Task: estimate the scalar-relativistic r2SCAN result for a neutral Li atom interacting with a neutral Se atom in vacuum (lowest electronic state found, unrestricted calculation).
Answer: Nα − Nβ at R = 0.8 Å 1, Nα − Nβ at R = 0.9 Å 1, Nα − Nβ at R = 1 Å 1, Nα − Nβ at R = 1.1 Å 1, Nα − Nβ at R = 1.2 Å 1 and Nα − Nβ at R = 1.3 Å 1

Task: estimate the scalar-relativistic r2SCAN result for a neutral B atom interacting with a neutral Cd atom in vacuum (lowest electronic state found, unrestricted calculation).
Answer: Nα − Nβ at R = 1.5 Å 3, Nα − Nβ at R = 1.6 Å 3, Nα − Nβ at R = 1.8 Å 1, Nα − Nβ at R = 2 Å 1 and Nα − Nβ at R = 2.2 Å 1

Task: estimate the scalar-relativistic CCSD(T) result for a neutral B atom interacting with a neutral Cs atom in vacuum (lowest electronic state found, unrestricted calculation) (remark: the basis may hold a barely bound electron too tightly; unlike r2SCAN's).
Answer: Nα − Nβ at R = 0.15 Å 2

Q: What does scalar-relativistic r2SCAN give for a neutral Ge atom interacting with a neutral Sb atom in vacuum (lowest electronic state found, unrestricted calculation) (remark: spin-contaminated, so the true ground state's may differ)?
A: The Nα − Nβ at R = 0.6 Å is 1.

Task: estimate the scalar-relativistic MP2 result for a neutral Sn atom interacting with a neutral Pb atom in vacuum (lowest electronic state found, unrestricted calculation) (remark: unlike r2SCAN's).
Answer: Nα − Nβ at R = 2.2 Å 0.00

Q: What does scalar-relativistic r2SCAN give for a neutral Rb atom interacting with a neutral Cs atom in vacuum (lowest electronic state found, unrestricted calculation) (remark: spin-contaminated, so the true ground state's may differ)?
A: The Nα − Nβ at R = 0.6 Å is 0.00, the Nα − Nβ at R = 1.1 Å is 0.00, the Nα − Nβ at R = 1.3 Å is 0.00 and the Nα − Nβ at R = 1.4 Å is 2.

Task: estimate the scalar-relativistic r2SCAN result for a neutral Cl atom interacting with a neutral Tc atom in vacuum (lowest electronic state found, unrestricted calculation).
Answer: Nα − Nβ at R = 0.25 Å 4, Nα − Nβ at R = 0.3 Å 4, Nα − Nβ at R = 0.35 Å 2, Nα − Nβ at R = 0.4 Å 2, Nα − Nβ at R = 0.45 Å 2 and Nα − Nβ at R = 0.5 Å 2

Q: What does scalar-relativistic r2SCAN give for an isolated pair of neutral Ba and La atoms (lowest electronic state found, spin-unrestricted)?
A: The Nα − Nβ at R = 0.8 Å is 3, the Nα − Nβ at R = 0.9 Å is 3, the Nα − Nβ at R = 1 Å is 3, the Nα − Nβ at R = 1.1 Å is 3, the Nα − Nβ at R = 1.2 Å is 3 and the Nα − Nβ at R = 1.3 Å is 3.

Q: What does scalar-relativistic r2SCAN give for a neutral Be atom interacting with a neutral S atom in vacuum (lowest electronic state found, unrestricted calculation)?
A: The Nα − Nβ at R = 0.3 Å is 0.00, the Nα − Nβ at R = 0.35 Å is 0.00, the Nα − Nβ at R = 0.4 Å is 0.00, the Nα − Nβ at R = 0.45 Å is 0.00, the Nα − Nβ at R = 0.5 Å is 0.00 and the Nα − Nβ at R = 0.6 Å is 0.00.

Task: estimate the scalar-relativistic r2SCAN result for a neutral Ne atom interacting with a neutral V atom in vacuum (lowest electronic state found, unrestricted calculation).
Answer: Nα − Nβ at R = 0.9 Å 1, Nα − Nβ at R = 1 Å 1, Nα − Nβ at R = 1.1 Å 3, Nα − Nβ at R = 1.2 Å 3, Nα − Nβ at R = 1.3 Å 5 and Nα − Nβ at R = 1.4 Å 5

Q: What does scalar-relativistic CCSD(T) give for a neutral P atom interacting with a neutral Rh atom in vacuum (lowest electronic state found, unrestricted calculation) (remark: unlike r2SCAN's)?
A: The Nα − Nβ at R = 0.7 Å is 0.00, the Nα − Nβ at R = 1.3 Å is 0.00 and the Nα − Nβ at R = 2 Å is 0.00.

Q: What does scalar-relativistic r2SCAN give for a neutral Ga atom interacting with a neutral Ba atom in vacuum (lowest electronic state found, unrestricted calculation)?
A: The Nα − Nβ at R = 1.3 Å is 1, the Nα − Nβ at R = 1.4 Å is 1, the Nα − Nβ at R = 1.5 Å is 1, the Nα − Nβ at R = 1.6 Å is 1, the Nα − Nβ at R = 1.8 Å is 1 and the Nα − Nβ at R = 2 Å is 1.

Q: What does scalar-relativistic ωB97M-V give for a neutral Tc atom interacting with a neutral I atom in vacuum (lowest electronic state found, unrestricted calculation) (remark: unlike r2SCAN's)?
A: The Nα − Nβ at R = 1.5 Å is 0.00, the Nα − Nβ at R = 1.6 Å is 4 and the Nα − Nβ at R = 2.4 Å is 4.

Task: estimate the scalar-relativistic r2SCAN result for an isolated pair of neutral Ge and Ir atoms (lowest electronic state found, spin-unrestricted).
Answer: Nα − Nβ at R = 0.8 Å 1, Nα − Nβ at R = 0.9 Å 1, Nα − Nβ at R = 1 Å 1, Nα − Nβ at R = 1.1 Å 1, Nα − Nβ at R = 1.2 Å 1 and Nα − Nβ at R = 1.3 Å 1

Q: What does scalar-relativistic r2SCAN give for a neutral Ti atom interacting with a neutral Cu atom in vacuum (lowest electronic state found, unrestricted calculation)?
A: The Nα − Nβ at R = 1.1 Å is 3, the Nα − Nβ at R = 1.2 Å is 3, the Nα − Nβ at R = 1.3 Å is 3, the Nα − Nβ at R = 1.4 Å is 3, the Nα − Nβ at R = 1.5 Å is 3 and the Nα − Nβ at R = 1.6 Å is 3.

Q: What does scalar-relativistic LDA give for a neutral Cl atom interacting with a neutral Ru atom in vacuum (lowest electronic state found, unrestricted calculation) (remark: unlike r2SCAN's)?
A: The Nα − Nβ at R = 1.3 Å is 1 and the Nα − Nβ at R = 1.4 Å is 1.

Task: estimate the scalar-relativistic Hartree-Fock result for a neutral Ca atom interacting with a neutral Rh atom in vacuum (lowest electronic state found, unrestricted calculation) (remark: unlike r2SCAN's).
Answer: Nα − Nβ at R = 0.4 Å 1

Q: What does scalar-relativistic MP2 give for a neutral Y atom interacting with a neutral Zr atom in vacuum (lowest electronic state found, unrestricted calculation) (remark: unlike r2SCAN's)?
A: The Nα − Nβ at R = 1.6 Å is 1.

Q: What does scalar-relativistic CCSD(T) give for a neutral Ne atom interacting with a neutral Pt atom in vacuum (lowest electronic state found, unrestricted calculation) (remark: unlike r2SCAN's)?
A: The Nα − Nβ at R = 2 Å is 0.00.

Q: What does scalar-relativistic CCSD(T) give for a neutral Rb atom interacting with a neutral Mo atom in vacuum (lowest electronic state found, unrestricted calculation) (remark: unlike r2SCAN's)?
A: The Nα − Nβ at R = 1.2 Å is 1.

Task: estimate the scalar-relativistic r2SCAN result for an isolated pair of neutral Pd and Te atoms (lowest electronic state found, spin-unrestricted).
Answer: Nα − Nβ at R = 0.35 Å 2, Nα − Nβ at R = 0.4 Å 2, Nα − Nβ at R = 0.45 Å 2, Nα − Nβ at R = 0.6 Å 0.00, Nα − Nβ at R = 0.7 Å 0.00 and Nα − Nβ at R = 0.8 Å 0.00

Task: estimate the scalar-relativistic r2SCAN result for a neutral Ru atom interacting with a neutral Cs atom in vacuum (lowest electronic state found, unrestricted calculation).
Answer: Nα − Nβ at R = 1.4 Å 1, Nα − Nβ at R = 1.5 Å 1, Nα − Nβ at R = 1.6 Å 1, Nα − Nβ at R = 1.8 Å 1, Nα − Nβ at R = 2 Å 1 and Nα − Nβ at R = 2.2 Å 1

Q: What does scalar-relativistic r2SCAN give for a free pair of neutral chromium atoms (lowest electronic state found, unrestricted calculation)?
A: The Nα − Nβ at R = 0.5 Å is 0.00, the Nα − Nβ at R = 0.6 Å is 0.00, the Nα − Nβ at R = 0.7 Å is 0.00, the Nα − Nβ at R = 0.8 Å is 0.00, the Nα − Nβ at R = 0.9 Å is 0.00 and the Nα − Nβ at R = 1 Å is 0.00.

Task: estimate the scalar-relativistic r2SCAN result for an isolated pair of neutral Na and Tc atoms (lowest electronic state found, spin-unrestricted).
Answer: Nα − Nβ at R = 1.4 Å 2, Nα − Nβ at R = 1.5 Å 2, Nα − Nβ at R = 1.8 Å 4, Nα − Nβ at R = 2 Å 4, Nα − Nβ at R = 2.2 Å 4 and Nα − Nβ at R = 2.4 Å 4